Calculated properties

Cl on O's site in amorphous In-Ga oxide (In:Ga = 3:1), mean over sites, Fermi level at the conduction band minimum, against ½Cl2 and ½O2 by HISS (remark: a learned potential made the glass; not checked against measurements; some sites trap no further electrons) => formation energy at charge +1 2.48 eV
vacant O site in amorphous Ga–Zn oxide (Ga:Zn = 5:1), mean over 20 sites with 3 Ga around the O site, Fermi level at the conduction band minimum, against ½O2 by HSE06 (remark: a learned potential made the glass; not checked against measurements) => formation energy at charge 0 3.81 eV
AlH(CH3)2Br adsorbed on Al-terminated Al3Ta(110) by RPBE//rev-vdW-DF2 (remark: the same calculation in rev-vdW-DF2 missed its lab check) => ΔE_f [Al(s), HBr(g), CH₄(g), H₂(g) reference] -0.54 eV
peroxide state of self-trapped holes (charge +2) in amorphous Ga-Zn oxide with cation ratio Ga:Zn = 1:1, within a few Å of an O site at E_V, original Zn–O bond distances 1.84/1.85/1.94 Å, E_F = E_C, relative to the defect-free film by r2SCAN (remark: a learned potential made the glass; not checked against measurements, and a related check on crystals missed; one site in one model; the holes would rather be in the valence band) => formation energy at charge +2 4.36 eV